[r2SCAN] polar orthorhombic (Pca21) Hf₀.₅Zr₀.₅O₂ with La on 6.25% of the cation sites and compensating vacancies on 1.56% of the O sites, in-plane lattice fixed to the polar phase's (111) plane at +2% biaxial strain, most stable orientation of this phase, one Hf₁₅Zr₁₅La₂O₆₃ special quasirandom structure (remark: not checked against measurements): calculated band gap (counting any defect levels) = 3.98 eV